Calculated properties

Calculations on an adlayer of Me-amd on Al-terminated NiAl(100) (1.49 nm² cell, Me-amd: N,N'-dimethylacetamidinate) with optB88-vdW//rev-vdW-DF2 (remark: not checked against measurements; a forced packing, past saturation) yield a ΔEf per adsorbate at θ = 4.7 nm⁻² (ref. CH4(g), NH3(g), H2(g)) of 3.16 eV.
Calculations on Bi incorporated on the Si sublattice in sinoite (disilicon dinitride oxide) (charge -2, spin 1/2, about C1 symmetry, nucleus: N with 3 Si at 1.72 to 1.74 Å, 3.18 Å from the atom with the most spin) with r2SCAN on HSE06 geometries (remark: this charge is never the stable one) yield a ¹⁴N nuclear quadrupole coupling constant of -2.24 MHz and a net spin within the atom's Voronoi cell of 0.069 electrons.
Calculations on a C atom (in C5H5FeO3; bonded to H, O and 2 C; one of 2 alike) of the adsorbed product of the step O-Fe(C5H5)* + O3 → O-Fe(C5H5O3)* (earlier: FeCp2 binds at O-H and loses Cp as CpH) on α-cristobalite SiO2(101) with 4.9 single silanols per nm² (coverage 0.61 per nm²) with PBEsol ΔSCF on r2SCAN+rVV10 geometries (remark: its lab check passed, but had no case like this; the product may have lower forms; less sure, as electrons probably drifted into a level that the hole pulls down) yield a BE(C 1s) relative to E_vac of the surface prior to adsorption (single-line experimental calibration) of 292.05 eV.
With r2SCAN with half a core hole, we obtain for an O atom (neighbours Zn at 1.87 Å (which has 4 O), Zn at 2.00 Å (4 O), Zn at 2.04 Å (4 O), Zn at 2.05 Å (4 O)) in amorphous Ga-Zn oxide (Ga:Zn = 1:5) (defect-free, quenched sample 7, 1 eV broadening, energy scale calibrated to ZnO's measured peak) (remark: such values missed their lab check; a learned potential made the glass) an oxygen K-edge XAS onset (0.25 Mb cross-section threshold) of 531.60 eV, an O K-edge XAS centroid (528–548 eV) of 539.19 eV, an O K-edge XAS peak position (1st of 4 peaks) of 533.9 eV, an O K-edge absorption peak energy (2nd of 4 peaks) of 537.8 eV, an E_peak (O K-edge absorption, peak 3 of 4) of 540.5 eV and a location of the 4th of 4 maxima in the O K-edge absorption cross-section of 544.9 eV.
Calculations on a freestanding NW (wire axis ∥ [110], D = 0.46 nm) of nickel [Fm-3m] (4 atoms in one repeat length) with r2SCAN on rescaled PBEsol geometries yield an electronic density of states at the Fermi energy, N(EF) of 0.385 states/(eV atom).
With ωB97M(2) with measured sublimation enthalpies, we obtain for the reaction Ir(CH2CHCHCH2)Cp(g) + 31/10 N2H4(g) → Ir(s) + 31/5 HCN(g) + 3 H2(g) + 14/5 CH4(g) (remark: the same calculation in ωB97M-V missed its lab check) a ΔH_298K for the reaction of 1.31 eV.
Calculations on a C atom (in C6H17HfN2O; bonded to 2 H, N and C; one of 2 alike) of the adsorbed product of the step O-Hf(NEtMe)3* + H2O → O-Hf(NEtMe)2(OH)* + HNEtMe (earlier: Hf(NEtMe)4 binds at O-H and loses NEtMe as HNEtMe) on surface-hydroxylated m-ZrO2(001) (7.5 OH_br/nm²) (θ = 0.93 nm⁻²) with r2SCAN ΔSCF on r2SCAN+rVV10 geometries (remark: its lab check passed, but had no case like this; the product may have lower forms) yield a BE(C 1s) relative to E_vac of the surface prior to adsorption (single-line experimental calibration) of 290.22 eV.
Calculations on Hf incorporated on the Al sublattice next to Ge incorporated on the Al sublattice in alpha-aluminium oxide [R-3c] (charge -1, spin 1/2, about C3 symmetry, nucleus: O with 4 Al at 1.86 to 1.98 Å, 3.02 Å from the atom with the most spin, mean of 3 alike) with PBEsol on HSE06 geometries yield an isotropic ¹⁷O HFCC of -23.2 MHz, a uniaxial hyperfine constant b of the oxygen-17 nucleus (A∥ = a + 2b) of -2.39 MHz, a ¹⁷O quadrupole coupling constant of 2.11 MHz and a net spin within the atom's Voronoi cell of 0.030 electrons.
Calculations on the aqueous conversion of [Cd(C6H4O2)2(H2O)2]²⁻ (distorted trigonal bipyramidal, singlet, ligand bound by 3 phenolic O) to [Cd(C6H4O2)(C6H5O2)(OH)]²⁻ (tetrahedral, singlet, ligand bound by 3 phenolic O, protonated at phenolic O) (balanced by liquid water; ligand, in any protonation state: catecholate) with LC-ωPBE-D3(BJ)/SMD//B3LYP-D4 with no outer waters (remark: not checked against measurements) yield a change in standard Gibbs free energy at 25 °C of -14.8 kJ mol⁻¹.
With HISS + one-dimensional multiphonon theory with HSE06 coupling, we obtain for a vacancy of Ga in zinc-blende GaP [F-43m] (net spin 1 μB at charge -2 and 0 μB at charge -3) (remark: from an extrapolated curve; other routes probably dominate; such values missed their lab check badly, and real capture can be far faster) an electron capture cross section by direct multiphonon emission at 300 K for the defect in charge state -2 of 4.8e-24 cm².
Calculations on the reaction O(g) → O(surface) on NiSi(010) (Pnma, b < a and b < c) with 3.5 O atoms per nm² adsorbed on the clean surface (1.13 nm² supercell) with r2SCAN+rVV10 (remark: not checked against measurements; a rebuilt layer, which a real surface needn't reach; the starting surface has a lower form) yield a mean ΔE_rxn from zero up to this coverage of -6.71 eV.
With r2SCAN-D4/SMD//B3LYP-D4, we obtain for Si–Sb bond breaking in the Sb-doped Si model cluster Si(OH)3–SbH2 by OH⁻ in water (associative pathway, 3 additional explicit waters, etchant concentration 1 mol/L) (remark: this method missed its lab check) a complexation free energy at 25 °C (reactant complex minus separated reactants) of -19.6 kJ mol⁻¹, a relative Gibbs energy of TS1 (Si-O formation, 25 °C, separated reactants taken as zero) of 33.7 kJ mol⁻¹, a free-energy difference at 25 °C (first intermediate, an adduct, minus separated reactants) of 2.9 kJ mol⁻¹, a ΔG(IM2) relative to isolated reactants (bond cleaved, new group on central atom, T = 25 °C) of -67.0 kJ mol⁻¹, a G_rel of the 3rd TS (H transfer, T = 25 °C, zero at separated reactants) of -44.2 kJ mol⁻¹ and a free energy of the product complex with respect to the isolated reactants at 25 °C of -87.8 kJ mol⁻¹.
Calculations on dissociation of adsorbed MoBr2 into MoBr* and Br* on Si-terminated Mo5Si3(110) with RPBE//rev-vdW-DF2 (remark: this method puts whole depositions too far uphill) yield a reaction energy with each species adsorbed separately of 0.39 eV.
With one-shot HSE06 on r2SCAN+rVV10 orbitals and geometries, we obtain for a free-standing HfO2 slab (parent phase: cubic Fm-3m, orientation: (100), cation layers: 6) (2 H2O adsorbed on each surface per 25 Å² cell) (remark: not checked against measurements; the film left that phase as it relaxed, and what it became depends on the search) a surface excess energy per unit area relative to the parent crystal and gaseous H2O at 0 K, averaged over both sides of -0.503 J/m^2 and an E_form from bulk monoclinic P21/c and free molecular H2O at 0 K of 105.2 meV per cation.
With optB88-vdW//rev-vdW-DF2, we obtain for the reaction 2 Ni(Me-amd)2(g) + 3 SiH2I2(g) → Ni2Si(s) + 2 SiI3N(C(CH3)(NCH3))(CH3)(g) + 2 HMe-amd(g) + 2 H2(g) (HMe-amd: N,N'-dimethylacetamidine, Me-amd: N,N'-dimethylacetamidinate) (remark: this method missed its lab check, putting depositions too far uphill) a reaction energy (electronic) of -5.54 eV, a ΔrG at 200 °C, pi = 1 bar for every gas of -5.58 eV, a ΔrG at 300 °C, pi = 1 bar for every gas of -5.64 eV and a ΔrG at 400 °C, pi = 1 bar for every gas of -5.70 eV.
With RPBE, we obtain for Na at the Σ5 (310)[001] symmetric tilt grain boundary in fcc Cu (one solute atom per 0.81 nm²) (remark: only its sign in r2SCAN was checked against measurements) a solute-induced change in the work of separation per solute atom in the Rice-Wang model, lowest-energy site on either fracture surface (negative = embrittling) of -1.14 eV.